First-principles data

We ran r2SCAN+U and HSE06 on the manganese indium fluoride MnIn2F8 in C2/m, No. 12 and found that its strongest infrared line is 364 cm-1, its strongest infrared line's intensity is 513 km/mol, its total infrared intensity is 2592 km/mol and its highest polar longitudinal frequency is 637 cm-1.
When Ba3SrMg4F16 in Cm is calculated with r2SCAN meta-GGA (remark: signs depend on the cell's orientation), the piezoelectric stress coefficient (e11) is 0.49 C/m², the piezoelectric stress coefficient (e12) is 0.16 C/m², the piezoelectric stress coefficient (e13) is -1.05 C/m², the piezoelectric stress coefficient (e15) is 0.12 C/m², the piezoelectric stress coefficient (e24) is 0.03 C/m² and the piezoelectric stress coefficient (e26) is 0.09 C/m².